1. O2 adsorbed on bare NiAl(110), coverage 1.08 per nm², reacted: split into 2 × O (on Al and Ni), 1 O-O bond opened: RPBE shortest bond length between an O atom of the adsorbate and an Al atom of the surface 1.83 angstrom
2. O2 on amorphous Al2O3 (7.2 F per nm²), 0.90 intact molecules per nm²: r2SCAN+rVV10 (remark: one small patch, and a learned potential made the glass; the surface is metastable, as it has a lower form) shortest bond length between an O atom of the adsorbate and an Al atom of the surface 2.35 angstrom, largest change in O-O bond length on adsorption 0.000 angstrom
3. COOH adsorbate on RuAl(100), Al-terminated: rev-vdW-DF2 closest O(ads)–Al(surf) contact 1.95 angstrom, closest C(ads)–Al(surf) contact 2.08 angstrom, length of the longest O-C bond within the adsorbed species 1.34 angstrom, internal O-H bond length of the adsorbate 0.99 angstrom
4. surface-bound SiO on aluminum-terminated θ-CuAl2(001): rev-vdW-DF2 closest O(ads)–Al(surf) contact 1.93 angstrom, closest Si(ads)–Al(surf) contact 2.45 angstrom, closest Si(ads)–Cu(surf) contact 2.53 angstrom, internal O-Si bond length of the adsorbate 1.79 angstrom
5. PO adsorbed on Al/Rh-terminated RhAl(110): rev-vdW-DF2 closest O(ads)–Al(surf) contact 1.85 angstrom, closest P(ads)–Rh(surf) contact 2.30 angstrom, closest P(ads)–Al(surf) contact 2.55 angstrom, internal O-P bond length of the adsorbate 1.60 angstrom
6. OH on Al-terminated γ-TiAl(110): rev-vdW-DF2 closest O(ads)–Al(surf) contact 1.91 angstrom, internal O-H bond length of the adsorbate 0.98 angstrom
7. Hacac adsorbed on Al/Ir-terminated IrAl(110), Hacac: acetylacetone (enol): rev-vdW-DF2 closest O(ads)–Al(surf) contact 1.86 angstrom, closest C(ads)–Ir(surf) contact 2.16 angstrom, maximum C-C bond length within the adsorbate 1.52 angstrom, length of the longest C-O bond within the adsorbed species 1.52 angstrom